Computed values

A sheet of GaSe was studied in PBEsol, where its calculated widest band gap in the vicinity of the Fermi level equals 2.098 eV and its calculated energy of the lowest unoccupied state relative to the highest occupied state equals 2.098 eV. FePb4Pd [I422] was studied in r2SCAN, where its net magnetic moment μ equals 0.47 μB/atom. Within r²SCAN+D3(BJ), C6MoSi2Ti3 (100) [C2] (4.8 Å thick film) is found to have a vacuum work function of 4.25 eV. Within r2SCAN, a neutral Sc vacancy (VSc) in GaMgO4Sc [R3m] (28-atom simulation cell) is found to have a mean outward NN displacement Δr around the defect of 0.246 Å and a maximum displacement of a host atom from its unrelaxed position of 0.366 Å.